1. AlHf₂N MAX phase: PBEsol with spin–orbit coupling ħω_p 4.1 eV, rms Fermi velocity 0.54 ×10⁶ m/s, logarithmic moment ω_ln of the Eliashberg function 23 meV, α²F(ω)/ω-weighted RMS phonon energy 32 meV, EPC constant λ × second moment of the phonon energy ⟨ω²⟩ 320 meV², phonon energy at which the cumulative electron-phonon coupling λ(ω) reaches half its total 21 meV
2. F₂MgO₆S₂ (No. 147): r²SCAN+rVV10 calculated band-gap energy 7.01 eV
3. kesterite-type Cu₂GeTe₄Zn, n-type carriers: r²SCAN with spin–orbit coupling (remark: The undoped crystal's own electrons and holes change the coefficient by 10 μV/K or more up to 10¹⁹ per cm³ at 300 K, up to 10²⁰ at 600 K and up to 10²⁰ at 900 K, and the second set's often at heavier doping and lower temperature too. Those values hang on the overlap, and on giving electrons and holes the same relaxation time. r2SCAN can close a real gap. HSE06 gives these bands a gap of 0.37 eV) absolute Seebeck coefficient S(T = 300 K) at doping level N = 1e+18 cm⁻³ -16 uV/K, absolute Seebeck coefficient S(T = 300 K) at doping level N = 1e+19 cm⁻³ -31 uV/K, absolute Seebeck coefficient S(T = 300 K) at doping level N = 1e+20 cm⁻³ -59 uV/K, absolute Seebeck coefficient S(T = 300 K) at doping level N = 1e+21 cm⁻³ -35 uV/K
4. CdUO4 (Cmmm): r²SCAN highest polar longitudinal optical phonon frequency 795 cm⁻¹
5. N₂PtSr₂ (No. 139): r²SCAN volume 19.1 Å³ per atom
6. C₂MgMnO₆ (No. 148), temperature: 300 K: r²SCAN+U upper cut-off frequency enclosing 50% of the integrated spectral thermal conductivity κ(ω) for 100 nm grains 121 cm⁻¹, upper cut-off frequency enclosing 90% of the integrated spectral thermal conductivity κ(ω) for 100 nm grains 256 cm⁻¹
7. ErPS (Pnma): r²SCAN static dielectric constant ε_0 19.3
8. BaMgTe2O7 (Ama2), at 600 K: r²SCAN upper cut-off frequency enclosing 50% of the integrated spectral thermal conductivity κ(ω) for 100 nm grains 65 cm⁻¹, upper cut-off frequency enclosing 90% of the integrated spectral thermal conductivity κ(ω) for 100 nm grains 318 cm⁻¹
9. WCoP2 (P63/mmc): PBEsol with spin–orbit coupling median phonon energy weighted by contribution to the resistivity at 77 K 14 meV
10. Heusler Cu₂InSc: r²SCAN resistivity ρ at 300 K 14.0 μΩ cm
11. TaP (I41md): r²SCAN F_vib(50 K) 48 meV atom⁻¹, F_vib(100 K) 46 meV atom⁻¹, F_vib(200 K) 34 meV atom⁻¹, F_vib(298 K) 13 meV atom⁻¹, F_vib(600 K) -91 meV atom⁻¹, F_vib(1000 K) -287 meV atom⁻¹
12. Li₂O₄SiSr (No. 152), temperature: 600 K: r²SCAN 3rd-order/2nd-order force ratio in percent for thermal displacements with classical statistics 23, percentage share of four-phonon interactions in the scattering of heat-conducting phonons 9, coherences' conductivity κ_C as a percentage of total lattice thermal conductivity 30